Computed values

[PBEsol] Ni2Pt3Mn5 in No. 123: density of states within about 0.2 eV of the Fermi energy = 0.644 states/eV per atom, spin polarisation in the vicinity of the Fermi level = -29.83 %, maximum site-projected spin moment = 3.720 Bohr magnetons